Computed values

WMoO6 (P4/mmm), at 6 GPa
functional: DFT-PBEsol
volume: 13.4 Å³/atom